Calculated properties

When Na$_{2}$Li$_{4}$W$_{3}$O$_{12}$ (space group No. 2) is calculated with vdW-DF3-opt2 (remark: doubtful: it includes the strain energy of another functional's geometry), the enthalpy of mixing ΔH$_{mix}$ from the R$\bar{3}$ end members Li$_{2}$WO$_{4}$ and Na$_{2}$WO$_{4}$ is 11.16 meV atom⁻¹.